DFT-PBEsol gives the neutral Y self-interstitial (Y_i) in YGaN2 (P-4m2) (32-atom supercell) (remark: doubtful) a total magnetization of the cell of 0.043 μB and a largest local magnetic moment (spin contribution) of 0.012 μB.
PBE0 gives a neutral Ga interstitial in InGaAl2N4 (Cm) (32-atom cell) (remark: doubtful) a total magnetization of the cell of 0.500 μB and a largest local magnetic moment (spin contribution) of 0.128 μB.
DFT-PBEsol gives a neutral F vacancy defect (VF) (site 3 of 4) in ordered Mg0.75Cd0.25F2 (P2/m) (24-atom supercell) (remark: doubtful) a total magnetization of the cell of 0.123 μB and a largest local magnetic moment (spin contribution) of 0.019 μB.
DFT-PBEsol predicts that a neutral B vacancy in cubic BAs (F-43m) (54-atom cell) (remark: doubtful) has a total magnetization of the cell of 0.168 μB and a largest local magnetic moment (spin contribution) of 0.012 μB.
DFT-PBE predicts that a neutral In vacancy in CdInGaO4 (Imma) (28-atom cell) has a total magnetization of the cell of 3 μB and a largest local magnetic moment (spin contribution) of 0.362 μB.
DFT-r2SCAN predicts that a neutral Sc vacancy defect (VSc) (site 1 of 3) in Sc5InN6 (P-3m1) (36-atom supercell) (remark: doubtful: the moment doesn't fit the electron count, so bands are partly filled on this k-mesh) has a total magnetization of the cell of 1.63 μB and a largest local magnetic moment (spin contribution) of 0.177 μB.
DFT-r2SCAN predicts that a neutral Cu interstitial in delafossite LaCuO2 (R-3m) (under -1.5% of biaxial strain in the (0001) plane (on the ordered crystal's own axes), 28-atom cell) has a total magnetization of the cell of 1 μB and a largest local magnetic moment (spin contribution) of 0.092 μB.
DFT-PBEsol gives a neutral Li vacancy defect (VLi) (14-fold site) in α-LiH2N (32-atom supercell) a total magnetization of the cell of 1 μB and a largest local magnetic moment (spin contribution) of 0.077 μB.
DFT-PBE predicts that a neutral Al vacancy defect (VAl) in ordered In0.5Ga0.25Al0.25N (P3m1) (32-atom supercell) has a total magnetization of the cell of 2.911 μB and a largest local magnetic moment (spin contribution) of 0.449 μB.
DFT-PBEsol gives substitutional Hg on the In site (HgIn) in ordered Sc0.75In0.25N (I4/mmm) (on 1 of 4 sublattice sites) (remark: doubtful) a total magnetization of the cell of 0.231 μB and a largest local magnetic moment (spin contribution) of 0.045 μB.
PW91 gives a neutral Sc vacancy (site 1 of 3) in Sc3BiO6 (R3) (40-atom cell) a total magnetization of the cell of 0.952 μB and a largest local magnetic moment (spin contribution) of 0.072 μB.
DFT (LDA) gives a neutral Cd vacancy defect (VCd) (site 2 of 2) in Cd2ZnS3 (Cmc2_1) (24-atom supercell) (remark: doubtful: the moment doesn't fit the electron count, so bands are partly filled on this k-mesh) a total magnetization of the cell of 1.302 μB and a largest local magnetic moment (spin contribution) of 0.287 μB.
DFT-PBEsol gives substitutional B on the C site (BC) in dolomite CaMgC2O6 (on 1 of 8 sublattice sites) a total magnetization of the cell of 1 μB and a largest local magnetic moment (spin contribution) of 0.223 μB.
RPBE+U gives a neutral Cu interstitial in SiO2 (C2) (36-atom cell) a total magnetization of the cell of 0.998 μB and a largest local magnetic moment (spin contribution) of 0.295 μB.
DFT (LDA) predicts that a neutral P vacancy defect (VP) (site 5 of 8) in ordered In0.5Ga0.25Al0.25P (Cm) (32-atom supercell) (remark: doubtful) has a total magnetization of the cell of 0.002 μB and a largest local magnetic moment (spin contribution) of 0.000 μB.
DFT (LDA) gives substitutional Sb on the Te site (SbTe) (site 2 of 3) in ordered MgS0.25Te0.75 (P3m1) (on 1 of 12 sublattice sites) (remark: doubtful: the moment doesn't fit the electron count, so bands are partly filled on this k-mesh) a total magnetization of the cell of 0.817 μB and a largest local magnetic moment (spin contribution) of 0.183 μB.